Calculated properties

Q: What does DD-PBE0 on HSE06 geometries give for the C<sub>i</sub> defect in 4H-SiC (4H polytype, charge +1, spin 1/2, about C1 symmetry, nucleus: C with 4 Si at 1.84 to 1.90 Å, 3.68 Å from the atom with the most spin, mean of 2 alike)?
A: The isotropic ¹³C hyperfine coupling a is 17.4 MHz, the axial ¹³C hyperfine coupling b (A∥ = a + 2b) is 3.46 MHz and the net spin on the atom (in its Voronoi cell) is 0.033 electrons.

Q: What does HSE06 give for the C<sub>i</sub>–Sn<sub>Si</sub> center in Si (charge +1, spin 1/2, about Cs symmetry, nucleus: C with 3 Si at 1.78 to 1.83 Å, part of the defect and with the most spin) (remark: sensitive to the k-mesh; rough, as it's sensitive to the k-mesh)?
A: The isotropic ¹³C hyperfine coupling a is 56.3 MHz and the axial ¹³C hyperfine coupling b (A∥ = a + 2b) is 49.2 MHz.

Task: estimate the PBEsol on HSE06 geometries result for C on O's site next to C on O's site in monoclinic HfO2 in P21/c (charge +1, spin 1/2, on the O site with 3 Hf at a mean 2.08 Å and the O site with 3 Hf at a mean 2.08 Å, about C1 symmetry, nucleus: C with 1 C at 1.30 Å and 3 Hf at 2.29 to 2.62 Å, part of the defect and with the most spin).
Answer: isotropic ¹³C hyperfine coupling a 3.02 MHz, axial ¹³C hyperfine coupling b (A∥ = a + 2b) 19.0 MHz and net spin on the atom (in its Voronoi cell) 0.243 electrons

Q: What does PBEsol on HSE06 geometries give for the F<sub>C</sub> defect in cubic diamond (C) (charge +2, spin 1/2, about C3v symmetry, nucleus: C with 4 C at 1.47 to 1.57 Å, 1.47 Å from the atom with the most spin, mean of 3 alike)?
A: The isotropic ¹³C hyperfine coupling a is -6.97 MHz, the axial ¹³C hyperfine coupling b (A∥ = a + 2b) is 1.19 MHz and the net spin on the atom (in its Voronoi cell) is 0.004 electrons.

Task: estimate the DD-PBE0 on HSE06 geometries result for the Ga<sub>Si</sub>–C<sub>O</sub> center in α-quartz SiO<sub>2</sub> (charge -1, spin 1, about C1 symmetry, nucleus: C with 1 Si at 1.77 Å and 1 Ga at 1.89 Å, part of the defect and with the most spin).
Answer: isotropic ¹³C hyperfine coupling a 111 MHz, axial ¹³C hyperfine coupling b (A∥ = a + 2b) -36.2 MHz and net spin on the atom (in its Voronoi cell) 1.724 electrons

Task: estimate the DD-PBE0 on HSE06 geometries result for the C<sub>i</sub> defect in monoclinic ZrO<sub>2</sub> (charge +3, spin 1/2, about C1 symmetry, nucleus: C with 3 O at 1.35 to 1.39 Å and 3 Zr at 2.65 to 2.76 Å, part of the defect and with the most spin) (remark: this charge is never the stable one).
Answer: isotropic ¹³C hyperfine coupling a 432 MHz, axial ¹³C hyperfine coupling b (A∥ = a + 2b) 61.0 MHz and net spin on the atom (in its Voronoi cell) 0.582 electrons